Compound & System & Functional & Remark & Φ_(surface+adsorbate) [eV] \\
\hline
pristine Ir(111) & intact adsorbed GaMe3, surface concentration Γ = 0.98 nm⁻² & r²SCAN on r²SCAN+rVV10 geometries & at best metastable, as a reacted form is lower & 4.56 \\
bare Mo(110) & intact adsorbed Si2H6, coverage 0.89 per nm² & r²SCAN on r²SCAN+rVV10 geometries & partly dissociated, with a bond stretched by over 18%; at best metastable, as a reacted form is lower & 4.42 \\
Ru(0001) slab with an ordered (2×2) overlayer of O adatoms in threefold hcp positions (¼ monolayer) & reacted SiH(NMe2)3 (split into C6H18N3Si (on O) and H (on Ru)), surface concentration Γ = 0.99 nm⁻² & r²SCAN on r²SCAN+rVV10 geometries & other products may be lower & 3.64 \\